Simulation summary

According to PBE, VWO5 (I4mm) (remark: doubtful: it includes the strain energy of another functional's geometry) has an enthalpy of formation of -2.11 eV/atom. According to PBE+U, KCr11O17 (R3m) has a maximum local spin moment of 3.400 Bohr magnetons. According to HSE06, Mn2Se3 (R-3) has a net magnetic moment μ of 0.00 μ_B/atom. According to PBE+D3(BJ), ordered SnSe1.25S0.75 (Cm) (Cm order with 50% unlike pairs) has a mass density of 5.491 g/cm3, a mean nearest-neighbor separation of 2.646 angstrom, a lattice parameter a of 13.05 angstrom, a unit-cell edge length b of 7.542 angstrom, a c-axis length of 5.935 angstrom and a cell angle beta (conventional cell) of 90.23 degrees. According to PBE, W2MoS5Se (Cm) (-2% uniaxial strain along [010]) has a calculated min. direct gap of 1.652 eV. According to PBEsol, HfSnS4 (P-3m1) (at 1 GPa) has a CBM effective mass of 0.42 m_e. According to WC, FeCo3 (Pm-3m) has a net magnetic moment μ of 1.84 μ_B/atom. At the LDA level, LuNi5 (P6/mmm) (+2.4% biaxial strain in the (11-20) plane) shows a density of states within about 0.2 eV of the Fermi energy of 1.241 states/eV per atom, a near-E_F spin polarization of -7.61 % and a maximum local spin moment of 0.181 Bohr magnetons.